DFT results

GeTiO3 in Pm-3m by HSEsol -> computed energy gap 3.10 eV
NbWSn2Te8 in Pmm2 by r2SCAN+rVV10 -> computed energy gap 0.00 eV
RbInTe in Cmcm, #63 by HSE06 (remark: doubtful) -> computed energy gap 0.23 eV
CuMn2InTe4 in I-42m, #121 by r2SCANh -> computed energy gap 1.88 eV
Mo3W3Sn2 in R-3 by HSE12 -> computed energy gap 0.00 eV
Ti2S2TeSe in Pmc21, on the lattice of Sn2S2TeSe by SCAN+rVV10 -> computed energy gap 0.18 eV
CaAu4Bi2 in R-3m by HSE06 -> computed energy gap 0.00 eV
AuPTe in Cm, #8 by PBEsol -> computed energy gap 0.00 eV
SrPbH2O2ClBr in P3m1, #156 by HSE06 -> computed energy gap 4.10 eV
Ga5Sb2AsTe3 in Pmm2, #25 by r2SCAN (remark: doubtful: the gap is so narrow that the bands may be crossed or inverted) -> computed energy gap 0.09 eV
Fe6CoAl in P4/mmm, #123 by PBEsol+DMFT -> computed energy gap 0.00 eV
Li2Ge2S3 in C2/m, #12, same cell size and shape as Li2Ge2Se3 by HSE06 -> computed energy gap 1.60 eV